Calculated properties

[RPBE//rev-vdW-DF2] the reaction Ir(C2H4)2(acac)* → Ir(CH3C(O)CC(CH3)O)(C2H4)2* + H* on Ir(111) precovered with 5.6 NH per nm², 1.61 nm² cell, acac: acetylacetonate (remark: the layer has a lower arrangement that the search missed; the layer rearranges into a higher form than its reference, and a lower one may exist; the search may have missed a lower arrangement of the layer; the reactant is unbound in this method, so this means little): E_a from the adsorbed reactant = 1.14 eV
[r2SCAN+rVV10//rev-vdW-DF2] the reaction Al(Me-amd)I* → Al(Me-amd)* + I* on Al/Cu-terminated θ-CuAl2(101), Me-amd: N,N'-dimethylacetamidinate (remark: the same calculation in rev-vdW-DF2 missed its lab check): E_a from the adsorbed reactant = 0.21 eV
[optB88-vdW//rev-vdW-DF2] the reaction Al(CH3CH(CH2)CH3)2(acac)* → Al(CH3CH(CH2)CH3)(acac)* + CH3CH(CH2)CH3* on Al/Cu-terminated η2-CuAl(001) (axes b < c < a), acac: acetylacetonate (remark: the same calculation in rev-vdW-DF2 missed its lab check): E_a from the adsorbed reactant = 0.47 eV, transition-state energy relative to the gas-phase reactant = -2.27 eV
[RPBE//rev-vdW-DF2] CH3C(CH3)NCCH3* → CH3C(CH3)N* + CH3C* on Al-terminated NiAl(100) (remark: a structure isn't fully relaxed): E_a from the adsorbed reactant = 0.62 eV
[r2SCAN+rVV10//rev-vdW-DF2] dissociation of adsorbed RuF5 into adsorbed RuF4 and F on O-precovered Ru(0001) (9.8 O atoms per nm²), in-plane cell area 1.02 nm² (remark: the same calculation in rev-vdW-DF2 missed its lab check on clean surfaces' barriers): E_a from the adsorbed reactant = 0.92 eV, transition-state energy relative to the gas-phase reactant = -1.69 eV
[RPBE//rev-vdW-DF2] the reaction (CH3)2NNH2* → N(CH3)2* + NH2* on Mo(110) precovered with 4.5 N(CH3)2 per nm², 1.12 nm² cell (remark: the layer rearranges into a higher form than its reference, and a lower one may exist; only an estimate, as no saddle converged; the reactant is unbound in this method, so this means little): E_a from the adsorbed reactant = 0.51 eV
[optB88-vdW//rev-vdW-DF2] the reaction Rh(hfac)(CO)2* → Rh(CO)2* + hfac* on Rh(111) precovered with 5.7 CO per nm², 1.57 nm² cell, hfac: hexafluoroacetylacetonate (remark: the same calculation in rev-vdW-DF2 missed its lab check on clean surfaces' barriers; the barrier may be too high, as the path starts above the reactants' lowest state): E_a from the adsorbed reactant = 0.98 eV, transition-state energy relative to the gas-phase reactant = -1.71 eV, ΔΔE_TS (covered − clean, each vs. gas phase) = 0.80 eV
[rev-vdW-DF2] the reaction NiCpN* → NiN* + (Cp)* on Al-terminated Ni2Al3(10-11) (remark: this method missed its lab check; the surface itself rearranges; only an estimate, as no saddle converged; further bonds break past the saddle): E_a from the adsorbed reactant = 0.93 eV
[r2SCAN+rVV10//rev-vdW-DF2] reaction SiCl4* → SiCl3* + Cl* on Si-terminated CoSi2(111) precovered with 1.3 iPr-amd per nm², 1.49 nm² cell, iPr-amd: N,N'-diisopropylacetamidinate (remark: the same calculation in rev-vdW-DF2 missed its lab check on clean surfaces' barriers; the saddle is mainly another motion than the bond's breaking): E_a from the adsorbed reactant = 1.00 eV, transition-state energy relative to the gas-phase reactant = 0.53 eV
[RPBE//rev-vdW-DF2] Ti(CH3)Cl3(ads) → TiCl3(ads) + CH3(ads) on Si-terminated TiSi2(111) (C54 phase) precovered with 8.8×10¹⁴ Si atoms/cm², in-plane cell area 1.36 nm² (remark: the reactant is unbound in this method, so this means little): E_a from the adsorbed reactant = 0.32 eV
[r2SCAN+rVV10//rev-vdW-DF2] reaction NiCp(NO)* → Ni(NO)* + (Cp)* on Si-terminated NiSi2(111) precovered with 7.8 H per nm², in-plane cell area 1.15 nm² (remark: the same calculation in rev-vdW-DF2 missed its lab check on clean surfaces' barriers; the layer rearranges into a higher form than its reference, and a lower one may exist; the path may rise further; only an estimate, as no saddle converged): E_a from the adsorbed reactant = 1.47 eV, transition-state energy relative to the gas-phase reactant = 0.78 eV
[r2SCAN+rVV10//rev-vdW-DF2] reaction TaCp2(NH)* → TaCp2* + NH* on N-terminated ε-TaN(10-11) (remark: the same calculation in rev-vdW-DF2 missed its lab check): E_a from the adsorbed reactant = 1.00 eV
[rev-vdW-DF2] Al–Me-amd bond scission in Al(Me-amd)Cl2* to AlCl2* + Me-amd* on the Al/Ru-terminated RuAl(110) slab, Me-amd: N,N'-dimethylacetamidinate (remark: this method missed its lab check; the top lies below the separated reactants or products): E_a from the adsorbed reactant = 0.05 eV, transition-state energy relative to the gas-phase reactant = -2.13 eV
[optB88-vdW//rev-vdW-DF2] elementary step Hf(NH)Cl2* → HfCl2* + NH* on HfN(100) with mixed Hf/N termination (remark: the same calculation in rev-vdW-DF2 missed its lab check): E_a from the adsorbed reactant = 1.94 eV
[rev-vdW-DF2] reaction Ni(CH2CHCH2)(Cp)* → Ni(Cp)* + CH2CHCH2* on Ni-terminated δ-Ni2Si(100) (axes b < a < c) precovered with 2.9 N(CH3)2 per nm², in-plane cell area 1.05 nm² (remark: this method missed its lab check on clean surfaces' barriers; the layer rearranges into a higher form than its reference, and a lower one may exist; an adsorbate's ring lies on the surface, and has nearly left its metal; the surface itself rearranges): E_a from the adsorbed reactant = 0.76 eV
[optB88-vdW//rev-vdW-DF2] the reaction SiH3CH3* → CH3* + SiH3* on Ni/Si-terminated NiSi(111) precovered with 2.6 PF3 per nm², 1.16 nm² cell (remark: the same calculation in rev-vdW-DF2 missed its lab check on clean surfaces' barriers): E_a from the adsorbed reactant = 1.59 eV, reverse reaction barrier with respect to separately adsorbed products = 2.87 eV, transition-state energy relative to the gas-phase reactant = 1.12 eV